AsN2SeY4 in #10 / DFT (r2SCAN) / volume: 19.0 Å³ per atom